Computed values

| Crystal | Case | Functional | Remark | Result |
|---|---|---|---|---|
| α-cristobalite SiO$_{2}$(101) with single silanols (one OH per surface Si) at 4.9 per nm² | reaction O-Ni(iPr-amd)* + H2O + H2O → O-Ni(OH)* + HiPr-amd + H2O (co-reactant's ligand exchange; following O-H* + Ni(iPr-amd)2 → O-Ni(iPr-amd)* + HiPr-amd; the grafted Ni is bonded to one O and one OH of the surface; iPr-amd = N,N'-diisopropylacetamidinato), surface supercell of 1.63 nm² | RPBE//r²SCAN+rVV10 | not checked against measurements; the reference surface isn't in its lowest form; the reference surface relaxed to a lower form | co-adsorption energy of both molecules before reaction (negative if bound) -0.94 eV; reaction energy (from the separated reactants to the separated products) -0.23 eV; reaction energy (from the separated reactants to the adsorbed products, before desorption) -0.78 eV; desorption energy of both gaseous products 0.56 eV |
| amorphous Si3N4 with 4.3 NH2 and 4.3 NH per nm² | etch step (*N)2(*NH)SiF + HF(g) + NH3(g) → (*N)(*NH)SiF2 + *NH + NH3(g) (HF breaking the Si-N back bond (to *N), with NH3 as the proton's relay), at the Si that starts bonded to F at 1.61, N at 1.70, N at 1.78 and N at 1.82 Å, whose 1.78 Å bond breaks, 1.16 nm² cell | r²SCAN+rVV10 | not checked against measurements; one patch of a glass that a learned potential made; one site of one small amorphous model; the surface is metastable, as it has a lower form | co-adsorption energy of both molecules before reaction (negative if bound) -1.54 eV; reaction energy (from the separated reactants to the separated products, at the best site found) -2.25 eV |